DFT results

We ran r2SCAN on an In atom (bonded to 5 O; 2.99 Å from the defect) at interstitial H (charge -1; as a hydroxyl; nearest metals Ga at 2.5 Å, In at 2.7 Å, In at 3.0 Å, In at 3.0 Å and In at 3.3 Å) in amorphous mixed oxide of indium, gallium and zinc in the atomic proportions 3:1:1 (remark: not checked against measurements; a learned potential made the glass; it may ionize in a larger cell; metals trap two of the electrons, and in HSE06 such forms are almost never as stable as charge +1; includes a lasting rearrangement of the glass; without the cell's charged background, about 0.2 eV higher per unit of positive charge; with the core hole its sign may differ) and found that its initial-state In 1s core-level shift (CLS) from the mean In binding energy in the defect-free film is 0.07 eV and its initial-state ΔBE(In 1s) vs. the same atom without the defect is -0.27 eV.
We ran r2SCAN on a Ga atom (bonded to 5 O; 3.50 Å from the defect) at interstitial H (charge -1; as H on metal; nearest metals In at 1.8 Å, Zn at 2.0 Å, Ga at 2.9 Å, Ga at 3.0 Å and Ga at 3.2 Å) in amorphous InGaZnO4 (remark: not checked against measurements; a learned potential made the glass; usually not the lowest form at this charge; includes a lasting rearrangement of the glass; without the cell's charged background, about 0.2 eV higher per unit of positive charge; with the core hole its sign may differ) and found that its initial-state Ga 1s core-level shift (CLS) from the mean Ga binding energy in the defect-free film is 0.36 eV and its initial-state ΔBE(Ga 1s) vs. the same atom without the defect is 0.16 eV.